Calculations on the reaction O-H* + MoO2Cl2 → O-MoO2Cl* + HCl at a full inhibitor layer of butylamine (bound by BuNH2 + OH* → C4H10N* + H2O; 3.6 per nm²) on amorphous Al₂O₃ with 7.2 OH/nm² (surface cell area 1.11 nm²) with rev-vdW-DF2//r2SCAN+rVV10 (remark: not checked against measurements; an unconfirmed saddle; one patch of a glass that a learned potential made; the slab has a lower form) yield a transition-state level, with the zero of energy at the separated reactants of -0.11 eV and an activation barrier relative to the adsorbed state of 0.66 eV.